DFT results

wurtzite GaN, point defect Mn_{Ga}, charge -1, spin 5/2, about C3v symmetry, nucleus: Ga with 4 N at 1.95 Å, 5.18 Å from the atom with the most spin by PBEsol on HSE06 geometries (remark: the isotropic part lacks core polarization) -> A_iso(⁶⁹Ga) 3.84 MHz, axial hyperfine coupling constant b of ⁶⁹Ga (with A∥ = a + 2b) 0.27 MHz